compound	symmetry	functional	result	experiment
indium(III) fluoride	Pnma, no. 62	DFT-HSE06	theoretical direct band gap 5.52 eV; theoretical band gap with SOC 5.53 eV	InF3 (R-3c): band gap = 8.2 eV
barium palladium hydride BaPdH₄	Cmcm, no. 63	DFT-r2SCAN	cell volume per atom 12.3 Å³ per atom	-
PdCu₅Ga₂ intermetallic	Pbam, no. 55	DFT-r2SCAN	C_abs/V of a small sphere in water (400–700 nm) 24 μm²/μm³; C_abs/V of a small sphere in water (700–1350 nm) 2.9 μm²/μm³	-
Rb₂LiBP₂	C2/m, no. 12	r2SCAN+rVV10	number of electrons in occupied 4p states per Rb atom 6.0; DOS-weighted average of E − E_VBM over occupied Rb 4p states -11.50 eV; number of electrons in occupied 2p states per B atom 2.5; number of electrons in occupied 3p states per P atom 4.2; DOS-weighted average of E − E_VBM over occupied P 3p states -1.90 eV	-
Sb₂O(SO₄)₂	P4₁2₁2, no. 92	DFT-r2SCAN	number of electrons in occupied 2p states per O atom 4.9; DOS-weighted average of E − E_VBM over occupied O 2p states -3.17 eV	-
strontium tin germanide Sr₂SnGe	P2₁/m, no. 11	DFT-r2SCAN	theoretical band gap with SOC 0.00 eV	-
Cu₃Au₁₂Al intermetallic	P4/mmm, no. 123	DFT-r2SCAN	worst-axis resistivity scaling figure of merit ρ0 × λ 12.0 ×10⁻¹⁶ Ω m²	-
strontium copper aluminum silicide SrCu₂AlSi	Imm2, no. 44	DFT-r2SCAN	average imaginary part of the interband relative permittivity (800–2500 nm) 16	-
potassium magnesium tin sulfide K₂MgSn₂S₆	C2/m, no. 12	r2SCAN+rVV10	shortest Sn–S bond length 2.56 angstrom; shortest Mg–S bond length 2.62 angstrom; shortest K–S bond length 3.15 angstrom	-
barium mercury tin sulfide BaHgSnS₄	Ama2, no. 40	r2SCAN+rVV10	effective hole mass parallel to b 0.86 m_0; hole mass along the a-axis 1.1 m_0; hole eff. mass (c direction) 1.4 m_0	-
SrAu₂Ga₃ intermetallic	C2/m, no. 12	DFT-r2SCAN	N(EF) including spin-orbit coupling 0.39 per eV per atom	-
magnesium palladium antimonide Mg₆Pd₅Sb	Immm, no. 71	DFT-r2SCAN	E_f -0.62 eV/atom	-
palladium platinum sulfide PdPt₄S₈	R-3m, no. 166	DFT-r2SCAN	N(EF) including spin-orbit coupling 0.13 per eV per atom	-
lead tungsten oxide Pb₃WO₆	P2₁/c, no. 14	r2SCAN+rVV10	cell volume per atom 17.0 Å³ per atom	-
radium copper chloride Ra₂CuCl₆	P2₁/c, no. 14	r2SCAN+rVV10	magnetic moment per atom 0.11 μ_B/atom	-
Ca₂Pt₃Zn intermetallic	R-3m, no. 166	DFT-r2SCAN	number of electrons in occupied 5d states per Pt atom 9.3; normalized first moment of the occupied Pt 5d projected density of states about EF -3.27 eV; number of electrons in occupied 3d states per Zn atom 10; normalized first moment of the occupied Zn 3d projected density of states about EF -7.41 eV	-
Sc₄FeCu intermetallic	P4/mmm, no. 123	DFT-r2SCAN	shortest Sc–Fe bond length 2.75 angstrom; shortest Sc–Cu bond length 2.78 angstrom	-
calcium lanthanum yttrium telluride CaLa₄Y₃Te₈	R-3m, no. 166	r2SCAN+rVV10	real part ε1 of the complex permittivity for 633 nm light -0.51; ε″(633 nm) 3.4	-
Cr2RuC	R3m	DFT-r2SCAN	C_abs/V of a small sphere in water (400–700 nm) 7.9 μm²/μm³; C_abs/V of a small sphere in water (700–1350 nm) 2.4 μm²/μm³	-
orthorhombic Gd₂TiO₅	-	DFT-r2SCAN	splitting between the top valence band and the next same-spin band 0.01 eV	-
La2FeAuN	P4/mmm	DFT-r2SCAN	size of the spin moment per iron atom with spin-orbit interaction included 2.24 Bohr magnetons	-
Ra3Ta2O8	R-3m	r2SCAN+SOC	valence-band spin-splitting energy 0.00 meV; valence-band linear Rashba/Dresselhaus spin-splitting coefficient 0.00 eV Å; CB spin splitting 0.00 meV; coefficient α of the linear-in-k spin splitting in the conduction band 0.00 eV Å	-
Ag₃(AsF₆)F₂	C222, no. 21	r2SCAN+rVV10	number of electrons in occupied 2p states per F atom 5.6; DOS-weighted average of E − E_VBM over occupied F 2p states -4.72 eV	-
strontium rhodium ruthenium oxide Sr₂RhRuO₈	P1, no. 1	DFT-HSE06	theoretical band gap Eg 1.43 eV	-